Computed values

| crystal | space group | case | method | remark | theoretical electronic band gap [eV] |
|---|---|---|---|---|---|
| Ge₂STe | Cm, No. 8 | (001) in-plane biaxial strain of -1% | r²SCAN | doubtful: it relaxed to a cell whose proportions differ from the given one's by over 8% | 0.68 |